First-principles data

When cubic cesium hexabromohafnate (started as Fm-3m) is calculated with PBEsol, the static dielectric constant is 7.4.
We ran PBEsol on orthorhombic Be4SO3 [#38] (+1% biaxial strain in the (001) plane) and found that its static dielectric constant is 9.3.
When tetragonal AlK2H5 [#123] is calculated with r2SCAN, the static dielectric constant is 6.4.
When orthorhombic potassium aurate(III) [#63] (+1.5% biaxial strain in the (001) plane, other dimensions held) is calculated with PBEsol, the static dielectric constant is 6.7.
We ran PBEsol on Sr4PbS5 [I4/m] and found that its static dielectric constant is 24.1.
When tetragonal Na2K2SSe [#99] is calculated with PBEsol, the static dielectric constant is 9.2.
We ran PBEsol on delafossite copper(I) gallium oxide (at 10 GPa) and found that its static dielectric constant is 10.2.
When rhombohedral Ba2AsCl [#166] is calculated with PBEsol (remark: doubtful), the static dielectric constant is 17.4.